Mg2AsN3 (Cmce); PET-OMat-S (machine-learned potential); heat of formation: -0.24 eV atom⁻¹
Cs2InBiI6 (R-3); DFT-PBEsol; heat of formation: -1.11 eV atom⁻¹
Mg4Pt2PdIn (R-3m, No. 166), on the lattice of Mg4Pt2PdAg; DFT-PBEsol; c33: 231.0 GPa; c44: 36.26 GPa; Poisson's ratio from the Hill-averaged bulk and shear moduli: 0.351; aggregate compressional wave velocity VP: 4.374 km/s; polycrystalline transverse sound velocity: 2.093 km/s; ΘD (elastic): 278.7 K
full-Heusler TiCo2Ge; DFT-r2SCAN; magnetic moment: 0.50 μB/atom [measured: saturation moment per atom = 0.485 μB (L2_1)]
SrPtPb (P213, No. 198); DFT-PBEsol; average volume per atom: 29.4 Å3/atom
C3H6N8 (P-1), at 4 GPa; r²SCAN+D3(BJ); maximum first-shell C–neighbour separation r_max: 1.384 Å; volume strain εV: -11.71 %
BeHg3SeTe3 (Amm2, No. 38); DFT-r2SCAN; a: 4.402 Å; lattice constant b: 8.828 Å; c: 12.56 Å; crystallographic density Dx: 7.298 g/cc; mean nearest-neighbour distance: 2.580 Å; shortest Be–neighbor distance in the first coordination shell: 2.460 Å
PbMg5Se6 (C2/m, No. 12); DFT-PBEsol; average volume per atom: 21.7 Å3/atom
Mg2SiS4 (P-3m1, No. 164); TASK; directionally averaged hole effective mass (harmonic mean): 2.685 m_e
MgBe3Te4 (P-43m); PET-OMat-S (machine-learned potential); K0: 48 GPa
KSbI4 (C2/m, No. 12), +1.5% biaxial strain in the (100) plane; r²SCAN+D3(BJ); average volume per atom: 43.6 Å3/atom
C12H10I2ZnN2O4 (P-1, No. 2); rVV10 (remark: doubtful: the cell isn't fully relaxed); K0: 14 GPa
Li4B4TeSSe6 (P1, No. 1); DFT-PBEsol; directionally averaged hole effective mass (harmonic mean): 0.374 m_e
Hf2FeSi (Cmcm, No. 63); PBEsol+DMFT; maximum PM-phase persistent d-shell moment: 0.404 μ_B; highest instantaneous on-site magnetic moment of the d electrons: 1.745 μ_B; m*/m_band: 1.385
stannite Cu2CdSnS4 (I-42m, No. 121), -0.5% uniaxial strain along [110]; SOGGA; elastic strain energy: 0.143 meV atom⁻¹; applied uniaxial stress (σ > 0 for tension): -0.375 GPa
Ni3ZnAl2 (P4/mmm, No. 123); DFT-HSE06; calculated Eg: 0.00 eV
SrHg2InBi (C2/m, No. 12), +1% biaxial strain in the (010) plane; DFT-PBEsol (remark: doubtful); DOS within ~0.2 eV of EF: 0.274 states/eV per atom
Ba2Ti13O22 (Cmce, No. 64); MS0 (remark: doubtful: it includes the strain energy of another functional's geometry); heat of formation: -3.18 eV atom⁻¹
Ti2FeGa (F-43m, No. 216), on the lattice of Mn2FeGa; PBEsol+DMFT; calculated Eg: 0.00 eV
MnHgF2 (C2/m, No. 12); DFT-PBEsol; heat of formation: -1.50 eV atom⁻¹
K4CuBr5 (R3m); DFT-PBEsol; heat of formation: -1.37 eV atom⁻¹
BiIn2YTe6 (Cm, No. 8); HSE12; calculated Eg: 0.90 eV
SrMnAlIn2 (P4/mmm); DFT-PBEsol (remark: not the ground state; doubtful); K0: 67 GPa
MnOsSi2 (P21), at 6 GPa; mTASK; DOS within ~0.2 eV of EF: 0.182 states/eV per atom; spin polarisation in the vicinity of the Fermi level: -78.45 %; largest single-site spin moment (m_max): 3.103 μ_B